Calculations on an ordered monolayer of the phosphonic acid C11H26NO3P (R-PO(OH)2 → RPO3H* + ½ H2, R = 11-aminoundecyl) on bare Au(111) substrate (3.43 molecules/nm², 1 per cell) with rev-vdW-DF2 (remark: this kind of calculation missed its lab check; such tilts were far too large; without the herringbone reconstruction) yield a chain tilt angle from the surface normal of 53 degrees. Calculations on an ordered monolayer of the phosphonic acid C18H39O3P (R-PO(OH)2 → RPO3* + H2, R = octadecyl) on bare Ni(111) substrate (4.81 molecules/nm², 1 per cell) with rev-vdW-DF2 (remark: this kind of calculation missed its lab check; such tilts were far too large) yield a chain tilt angle from the surface normal of 36 degrees. With rev-vdW-DF2, we obtain for an ordered monolayer of the amine C18H39N (R-NH2 → RNH2*, R = octadecyl) on bare Rh(111) substrate (4.02 molecules/nm², 1 per cell) (remark: this kind of calculation missed its lab check; such tilts were far too large) a chain tilt angle from the surface normal of 47 degrees. Calculations on an ordered monolayer of the carboxylic acid C11H5F17O2 (R-COOH → RCOO* + ½ H2, R = 1H,1H,2H,2H-perfluorodecyl) on unmodified RuAl (110) surface (2.66 molecules/nm², 1 per cell) with rev-vdW-DF2 (remark: this kind of calculation missed its lab check; r2SCAN+rVV10's magnetism here may be an artefact; such tilts were far too large) yield a chain tilt angle from the surface normal of 48 degrees. Calculations on an ordered monolayer of the alcohol C8H18O (R-OH → RO* + ½ H2, R = octyl) on bare Ir(111) (3.93 molecules per nm², 1 per cell) with rev-vdW-DF2 (remark: this kind of calculation missed its lab check; such tilts were far too large) yield a chain tilt angle from the surface normal of 48 degrees. With rev-vdW-DF2, we obtain for an ordered monolayer of the thiol C4H10S (R-SH → RS* + H*, R = butyl, H* on a surface anion) on bare tetragonal SrTiO3(001), SrO-ended (3.3 molecules per nm², 1 per cell) (remark: this kind of calculation missed its lab check; such tilts were far too large) a chain tilt angle from the surface normal of 74 degrees. Calculations on an ordered monolayer of the carboxylic acid C13H26O2 (R-COOH → RCOO* + ½ H2, R = dodecyl) on clean β-Mo2N (001) surface (5.54 molecules/nm², 1 per cell) with rev-vdW-DF2 (remark: this kind of calculation missed its lab check; r2SCAN+rVV10's magnetism here may be an artefact; such tilts were far too large) yield a chain tilt angle from the surface normal of 23 degrees. With rev-vdW-DF2, we obtain for an ordered monolayer of the phosphonic acid C10H6F17O3P (R-PO(OH)2 → RPO3H* + ½ H2, R = 1H,1H,2H,2H-perfluorodecyl) on bare WC(0001), ending in W (3.42 molecules per nm², 1 per cell) (remark: this kind of calculation missed its lab check; such tilts were far too large) a chain tilt angle from the surface normal of 36 degrees. Calculations on an ordered monolayer of the alcohol C10H5F17O (R-OH → RO* + ½ H2, R = 1H,1H,2H,2H-perfluorodecyl) on bare Al(111) substrate (2.9 molecules/nm², 1 per cell) with rev-vdW-DF2 (remark: this kind of calculation missed its lab check; such tilts were far too large) yield a chain tilt angle from the surface normal of 47 degrees. With rev-vdW-DF2, we obtain for an ordered monolayer of the carboxylic acid C7H5F9O2 (R-COOH → RCOO* + H*, R = 1H,1H,2H,2H-perfluorohexyl, H* on a surface anion) on bare (101)-oriented anatase TiO2 substrate (2.58 molecules/nm², 1 per cell) (remark: this kind of calculation missed its lab check; such tilts were far too large) a chain tilt angle from the surface normal of 56 degrees. With rev-vdW-DF2, we obtain for an ordered monolayer of the thiol C4H10S (R-SH → RS* + ½ H2, R = butyl) on bare Pd(111) substrate (5.09 molecules/nm², 1 per cell) (remark: this kind of calculation missed its lab check; r2SCAN+rVV10's magnetism here may be an artefact; such tilts were far too large) a chain tilt angle from the surface normal of 35 degrees. Calculations on an ordered monolayer of the amine C12H27N (R-NH2 → RNH2*, R = dodecyl) on bare Re(0001) substrate (3.81 molecules/nm², 1 per cell) with rev-vdW-DF2 (remark: this kind of calculation missed its lab check; such tilts were far too large) yield a chain tilt angle from the surface normal of 49 degrees. With rev-vdW-DF2, we obtain for an ordered monolayer of the alkene C6H12 (C-H* + R-CH=CH2 → C-CH2CH2R*, R = butyl) on H-passivated diamond(111) surface, with every outermost C atom capped by one H (4.56 molecules/nm², 1 per cell) (remark: this kind of calculation missed its lab check; such tilts were far too large) a chain tilt angle from the surface normal of 22 degrees. Calculations on an ordered monolayer of the carboxylic acid C7H5F9O2 (R-COOH → RCOO* + ½ H2, R = 1H,1H,2H,2H-perfluorohexyl) on bare Ru(0001) substrate (2.65 molecules/nm², 1 per cell) with rev-vdW-DF2 (remark: this kind of calculation missed its lab check; such tilts were far too large) yield a chain tilt angle from the surface normal of 57 degrees. With rev-vdW-DF2, we obtain for an ordered monolayer of the alcohol C18H38O (R-OH → RO* + H*, R = octadecyl, H* on a surface anion) on clean β-Ga2O3 (010) surface (1.46 molecules/nm², 1 per cell) (remark: this kind of calculation missed its lab check; such tilts were far too large; includes a rearrangement of the surface) a chain tilt angle from the surface normal of 75 degrees.